Calculations on CeCo3B2 (P6/mmm) with AM05 yield a net magnetic moment of 0.00 μB/atom.
With r2SCANh, we obtain for Cs₂MgSn₃Se₈ (P2₁2₁2₁, orthorhombic) (based on the r²SCAN-rVV10 crystal structure) a calculated least direct gap of 2.21 eV. In experiments on Cs2MgSn3Se8 (P212121), the band gap is 1.92 eV (orthorhombic).